First-principles data

At the DFT-PBEsol level, Cd_Al in Al2AuAgO4 (P-6m2, #187) (1 in 8) (remark: doubtful: two programs disagree under PBEsol) shows an energy of substitution of 6.9 eV. According to r²SCAN+rVV10, the (10-10) face of Ti2Si (P63/mmc, #194) (15.2 Å film) has a work function Φ of 4.3 eV. At the r²SCAN+D3(BJ)-ATM level, Ir_Ta in B-tantalum(V) oxide (C2/c, #15) (1 in 8) (remark: doubtful: the result may have an error that comes from the set-up or the analysis) shows a largest atomic spin magnetic moment of 0.797 Bohr magnetons. At the TM level, the (11-20) face of PtRbO6I (P312, #149) (5.2 Å film) shows an ionization potential of 5.8 eV. According to PET-OMat-S (machine-learned potential), the (100) surface of CdHg2Zn2Se5 (I-4m2) (4.2 Å film) has a surface energy γ of 0.2 J m⁻². According to DFT-PBEsol, the (100) face of Cu2CsCl2I (P21/m, #11) (7.1 Å film) has an ionization potential of 4.4 eV. At the DFT (r2SCAN) level, V_Sb (q = 0) in Ga3Ti7Hf3Sb3 (P-62m, #189) (32-atom cell) shows an average DOS within approximately ±0.4 eV of the Fermi level of 0.815 states/eV per atom. According to MACE-MPA-0 (machine-learned potential), AlAgMg6 (I4/mmm, #139) has a single-crystal elastic constant C44 of 25.44 GPa, a Poisson's ratio (Voigt–Reuss–Hill average) of 0.317, a longitudinal sound velocity v_l (polycrystalline) of 4.867 km s⁻¹, a speed of sound (shear waves, polycrystal) of 2.520 km s⁻¹ and a Debye characteristic temperature from elastic data of 304.6 K. At the DFT-PBEsol level, a neutral Bi interstitial in Sc6PtBi2 (P31m) (27-atom cell) shows an average DOS within approximately ±0.4 eV of the Fermi level of 0.987 states/eV per atom. According to DFT-PBEsol, Sr_Bi (q = 0) in BiAuSrSe3 (P21/m, #11) (24-atom cell) has a computed electronic gap between occupied and empty levels of 0.000 eV. According to hybrid DFT (HSE06), tungsten mononitride (Cmcm, #63) has an average DOS within approximately ±0.4 eV of the Fermi level of 0.246 states/eV per atom. At the HSE03 level, the (100) face of Cu2Ni3Co (Pmn21, #31) (7.4 Å film) shows a magnetic moment of 0.7 μ_B/atom. At the optPBE-vdW level, Pt3Ni3Fe4V2 (I4/mmm, #139) (remark: doubtful: it includes the strain energy of another functional's geometry) shows an energy of mixing ΔE_mix (reference states: VFe2Pt3 and VFe2Ni3, both in space group P4/mmm) of -17.96 meV/atom. According to DFT (LDA), the (001) face of Ga5CoIr6 (Immm, #71) (12.7 Å film) (remark: doubtful: it includes the strain energy of another functional's geometry) has a surface energy γ of 1.8 J m⁻². At the DFT (r2SCAN) level, Sn4AgPt3La2 (P-4m2, #115) shows a lattice parameter a of 4.619 Å and a c of 10.81 Å. At the DFT (LDA) level, O_i (q = 0) in CrInCs2Br6 (Fm-3m, #225) (30-atom cell, from the pure elements) (remark: not the ground state; doubtful: it includes the strain energy of another functional's geometry) shows an E_f of -0.3 eV.